* initially bare Si(100), with buckled dimers (p(2×2)), after adsorbing 1.7 HF per nm², 1.18 nm² cell: RPBE//r²SCAN+rVV10 (remark: r2SCAN+rVV10 missed its lab check on level shifts) E_vac(modified) − E_vac(unmodified), each relative to the potential deep in the slab 0.22 eV
* a rearranged form of fluorinated monoclinic ZrO2(-111), with F, after replacing 2.3 O per nm² by 2 F each, 1.33 nm² cell: rev-vdW-DF2//r²SCAN+rVV10 (remark: a rebuilt layer, which a real surface needn't reach) E_vac(modified) − E_vac(unmodified), each relative to the potential deep in the slab -0.29 eV
* F-substituted GaN(0001) (1.0 OH replaced per nm², top Ga initially 75% OH-capped and 25% H2O-capped), 1.05 nm² slab cell: r²SCAN+rVV10 (remark: the polar slab has an unscreened field; the starting surface has a lower form) E_vac(modified) − E_vac(unmodified), each relative to the potential deep in the slab 0.16 eV
* a rearranged form of amorphous Al2O3 with OH, after adsorbing 0.9 HF per nm², 1.11 nm² cell: r²SCAN+rVV10 (remark: a rebuilt layer, which a real surface needn't reach; one patch of a glass that a learned potential made) E_vac(modified) − E_vac(unmodified), each relative to the potential deep in the slab 0.08 eV
* AlN(10-10), with one F on each top Al and one H on each top N, after adsorbing 4.3 HF per nm², 0.93 nm² slab cell: r²SCAN+rVV10 (remark: a rebuilt layer, which a real surface needn't reach) E_vac(modified) − E_vac(unmodified), each relative to the potential deep in the slab -0.83 eV
* surface-hydroxylated bixbyite In2O3(111) (3.4 × 10¹⁴ bridging OH/cm²) after HF uptake of 1.1 × 10¹⁴ cm⁻², 1.78 nm² slab cell: HSE06//r²SCAN+rVV10 (remark: a rebuilt layer, which a real surface needn't reach) E_vac(modified) − E_vac(unmodified), each relative to the potential deep in the slab 0.65 eV
* initially clean amorphous HfO2 after adsorption of 0.8 HF/nm², 1.20 nm² slab cell: rev-vdW-DF2//r²SCAN+rVV10 (remark: one patch of a glass that a learned potential made) E_vac(modified) − E_vac(unmodified), each relative to the potential deep in the slab -0.07 eV
* Si0.5Ge0.5(100)-(2×1), with one Cl on each dimer atom, after replacing 4.9 Cl per nm² by F, 1.23 nm² cell: rev-vdW-DF2//r²SCAN+rVV10 (remark: a rebuilt layer, which a real surface needn't reach; one random arrangement of the alloy; r2SCAN+rVV10 missed its lab check on level shifts) E_vac(modified) − E_vac(unmodified), each relative to the potential deep in the slab -0.13 eV
* rearranged hexagonal La2O3(0001) surface, hydroxylated with OH groups, with 10.0 Br/nm² substituted one-for-one for OH, 1.20 nm² slab cell: RPBE//r²SCAN+rVV10 (remark: a rebuilt layer, which a real surface needn't reach) E_vac(modified) − E_vac(unmodified), each relative to the potential deep in the slab 2.27 eV
* (10-10)-oriented β-phase Si3N4, starting from a bare surface, with 1.5 adsorbed Cl per square nanometer, 1.32 nm² slab cell: rev-vdW-DF2//r²SCAN+rVV10 (remark: a rebuilt layer, which a real surface needn't reach) E_vac(modified) − E_vac(unmodified), each relative to the potential deep in the slab -0.23 eV
* hydroxylated rutile SnO2(110), with 4.7 terminal OH and 4.7 bridging OH per nm², after adsorbing 6.2 HCl per nm², 1.29 nm² slab cell: HSE06//r²SCAN+rVV10 (remark: sensitive to the slab's thickness) E_vac(modified) − E_vac(unmodified), each relative to the potential deep in the slab 1.19 eV
* diamond(100)(2×1) + 19.8 F/nm², adsorbed on the bare symmetric-dimer surface, 1.01 nm² slab cell: rev-vdW-DF2//r²SCAN+rVV10 (remark: a rebuilt layer, which a real surface needn't reach; r2SCAN+rVV10 missed its lab check on level shifts; r2SCAN+rVV10's magnetism here may be an artefact; this coverage is unstable against its neighbours, or a lower structure was missed) E_vac(modified) − E_vac(unmodified), each relative to the potential deep in the slab 1.35 eV
* F-containing amorphous SiO2 (restructured, HF uptake of 4.1 molecules nm⁻²), 1.45 nm² slab cell: rev-vdW-DF2//r²SCAN+rVV10 (remark: a rebuilt layer, which a real surface needn't reach; one patch of a glass that a learned potential made) E_vac(modified) − E_vac(unmodified), each relative to the potential deep in the slab -0.35 eV
* initially bare InP(110) surface at HCl coverage of 8.2 nm⁻², 1.47 nm² slab cell: HSE06//r²SCAN+rVV10 (remark: a rebuilt layer, which a real surface needn't reach; r2SCAN+rVV10 missed its lab check on level shifts) E_vac(modified) − E_vac(unmodified), each relative to the potential deep in the slab 0.88 eV
* initially bare MgO(100) surface at HBr coverage of 2.8 nm⁻², 1.41 nm² slab cell: r²SCAN+rVV10 (remark: a rebuilt layer, which a real surface needn't reach) E_vac(modified) − E_vac(unmodified), each relative to the potential deep in the slab 1.90 eV
* anatase TiO2(101) after O-to-Br exchange of 3.4 O atoms/nm² (2 Br per O removed), starting from the clean surface, 1.16 nm² slab cell: r²SCAN+rVV10 E_vac(modified) − E_vac(unmodified), each relative to the potential deep in the slab 1.10 eV
* hydroxylated (0001) surface of wurtzite ZnO, bearing 5.6 bridging OH per nm², after uptake of 5.5 HCl per nm², 1.08 nm² slab cell: HSE06//r²SCAN+rVV10 (remark: a rebuilt layer, which a real surface needn't reach; the polar slab has an unscreened field) E_vac(modified) − E_vac(unmodified), each relative to the potential deep in the slab 3.08 eV
* monolayer MoS2 with 8.6 S atoms per nm² each replaced by 2 O, 1.40 nm² slab cell: rev-vdW-DF2//r²SCAN+rVV10 (remark: a rebuilt layer, which a real surface needn't reach) E_vac(modified) − E_vac(unmodified), each relative to the potential deep in the slab 1.57 eV
* initially bare Ge(100), with buckled dimers (p(2×2)), after adsorbing 12.5 O per nm², 1.28 nm² cell: RPBE//r²SCAN+rVV10 (remark: a rebuilt layer, which a real surface needn't reach; r2SCAN+rVV10 missed its lab check on level shifts) E_vac(modified) − E_vac(unmodified), each relative to the potential deep in the slab 0.16 eV
* HCl/hydroxylated β-Ga2O3(010) (HCl coverage 1.5 nm⁻², initial terminal OH 5.8 nm⁻², initial bridging OH 5.8 nm⁻²), 1.37 nm² slab cell: HSE06//r²SCAN+rVV10 E_vac(modified) − E_vac(unmodified), each relative to the potential deep in the slab 0.14 eV
* initially clean amorphous InGaZnO4 after adsorption of 0.9 HF/nm², 1.16 nm² slab cell: HSE06//r²SCAN+rVV10 (remark: one patch of a glass that a learned potential made) E_vac(modified) − E_vac(unmodified), each relative to the potential deep in the slab -0.63 eV